Simulation summary

Compound; Space group; System; Method; Remark; Result
Si; -; Zn-In pair (Zn_{Si}–In_{Si}), charge 0, spin 1/2, about Cs symmetry, nucleus: Si with 4 Si at 2.35 to 2.36 Å, 3.78 Å from the atom with the most spin, mean of 2 alike; PBEsol on HSE06 geometries; the cell is far too small for this state; Voronoi spin population of the atom 0.011 electrons
HfN; Fm-3m, #225; neutral N monovacancy (V_{N}); r2SCAN meta-GGA; not checked against measurements; defect formation energy with N2 as the reference 3.33 eV
In3AlAs4; P-43m, #215; Ge substitutional on Al (Ge_{Al}), ordered phase of the alloy, optimal growth conditions for incorporation, chemical potentials of 0 eV (Ge) and -1.1 eV (Al) relative to their elemental references; r2SCAN+rVV10 with HSE06 band edges; not checked against measurements; "defect formation energy ΔH_D,q (q = +1, E_F = E_V) -0.37 eV; energy of defect formation with the Fermi level at the gap centre 0.15 eV"
Sc-substituted wurtzite GaN (8.33% cation-site substitution); -; (0001) thin film under +1% biaxial strain, one quasirandom Ga44Sc4N48 supercell, monodomain state; DFT (PBEsol); not checked against measurements; "stiffness matrix element C11 306 GPa; stiffness matrix element C12 118 GPa; stiffness matrix element C13 98 GPa; stiffness matrix element C33 314 GPa; stiffness matrix element C44 87 GPa"
a-InGaZnO (In:Ga:Zn = 3:1:2); -; "In atom (neighbours O at 2.12, 2.14, 2.14, 2.14, 2.33 and 2.41 Å; nearest metal In at 3.20 Å; 3.32 Å from the defect) at interstitial H (charge 0; as H on metal; nearest metals Zn at 1.9 Å, In at 2.1 Å, In at 2.4 Å, Zn at 2.8 Å and In at 3.3 Å)"; LAK on r2SCAN geometries; "a learned potential made the glass; the structure isn't a minimum in HSE06; the isotropic part lacks core polarization; this form is never the stable one in HSE06"; "A_iso(¹¹⁵In) -52.3 MHz; A_min(¹¹⁵In) (hyperfine principal value of smallest magnitude) -51.2 MHz; intermediate-magnitude principal value of the ¹¹⁵In hyperfine tensor -52.0 MHz; principal ¹¹⁵In hyperfine coupling constant of greatest magnitude -53.7 MHz"
NiTe; R-3m, #166; geometry optimized at the r²SCAN level; HSE06 hybrid DFT; without dispersion, so weakly bound layers or chains may lie too far apart; Fermi velocity averaged over the Fermi surface 6.67 ×10⁵ m/s
gas-phase reaction Mn(Me-amd)2 + H2O → Mn(OH)(Me-amd) + HMe-amd; -; Me-amd: N,N'-dimethylacetamidinato; PBE0-D3(BJ); not checked against measurements; "reaction enthalpy at 298 K 42.5 kJ mol⁻¹; ΔS(298 K, 1 bar) for the reaction 37 J/(mol K)"
Ge; -; single vacancy (V_{Ge}), at the measured lattice, charge -1, spin 1/2, about Cs symmetry, nucleus: Ge with 4 Ge at 2.45 to 2.47 Å, 4.2 Å from the atom with the most spin, mean of 2 alike; DD-PBE0 on HSE06 geometries; "probably depends on the cell's size; sensitive to the k-mesh"; Voronoi spin population of the atom 0.033 electrons
bcc-Mo(110)/B1-TiN(001)/bcc-Mo(110) trilayer with 6 atomic layers of TiN; -; layers given from bottom to top, coincidence supercell of 7:5:7 surface cells, strain ≤ 2.6%, close-packed directions rotated by 9° then 9° from one crystal to the next; r2SCAN meta-GGA; "this method missed its lab check; an idealized interface"; interfacial adhesion energy of the top Mo on TiN 2.65 J/m2
reaction Ru(CH2CHCHCH2)(PhEt)* → Ru(CH2CHCHCH2)* + PhEt* on Ru(10-15); -; PhEt: ethylbenzene; optB88-vdW//rev-vdW-DF2; "the same calculation in rev-vdW-DF2 missed its lab check; the path may rise further; only an estimate, as no saddle converged"; "barrier height from the adsorbed reactant to the transition state 0.10 eV; E_a,app (from the gas-phase reactant) -4.35 eV"
ClF3 adsorbed on bare NiAl(110); -; coverage 1.08 per nm², reacted: split into Cl (on Al and Ni) and 3 × F (on Al), 3 Cl-F bonds opened; r2SCAN+rVV10 in VASP; this method missed its lab check; adsorption energy with surface reaction, referenced to the gas-phase molecule (exothermic negative) -11.46 eV
interstitial H in amorphous In-Ga-Zn oxide (In:Ga:Zn = 3:1:1); -; mean over sites; HISS; "a learned potential made the glass; not checked against measurements; leaves out levels buried in the valence band, so may be too shallow; some of its traps are shallow in r2SCAN, and may ionise in a larger cell"; filled Kohn-Sham defect level relative to the conduction band minimum (charge -1, as a hydroxyl beside two trapped electrons) -1.18 eV
CH2CNHCH* → CH2CNHC* + H* on Co/Si-terminated CoSi(100); -; -; RPBE//rev-vdW-DF2; -; barrier height from the adsorbed reactant to the transition state 1.07 eV
a-SiO2 with an OH site density of 4.1 sites/nm²; -; "reaction [C4H10O2Si]H* + HfCl4 → [C4H10O2Si]HfCl3* + HCl at a full inhibitor layer of butyltrihydroxysilane (bound by Si(nBu)(OH)3 + H* → SiC4H11O2* + H2O; 2.8 per nm²), less one molecule per cell,, supercell area 1.45 nm², p_gas = 10 Pa"; transition-state theory on ωB97M-V//r2SCAN+rVV10; "not checked against measurements; one patch of a glass that a learned potential made; the slab has a lower form; with estimated vibrations"; log10 of the surface reaction rate constant relative to the adsorbed state, k in s⁻¹, T = 250 °C 5.7
3R-MoS2; R3m; interstitial Cl; r2SCAN+rVV10 with HSE06 band edges; a lower state may be missing; "highest thermodynamically stable charge state 1 e; minimum stable charge q_min -1 e"
the gas-phase reaction Zn(NMe2)2 + H2S → Zn(NMe2)(SH) + HNMe2; -; -; ωB97M(2)//PBE0-D3(BJ); "not checked against measurements; the reactants first form a complex; the barrier from the reactants' complex may be much higher"; enthalpy of activation at 298 K (one step, relative to separated reactants) -10.8 kJ mol⁻¹